Simulation summary

* KN3 (space group C2/m, monoclinic): r2SCAN, of the electrons alone, at long wavelengths real part of the refractive index 1.556, birefringence Δn 0.391 [measured: KN3 (I4/mcm): size of the birefringence = 0.14 (at 589 nm, approximate value)]
* LaNb3Pb (space group P4/nmm, tetragonal): DFT (r2SCAN) magnetic moment per atom 0.00 μB/atom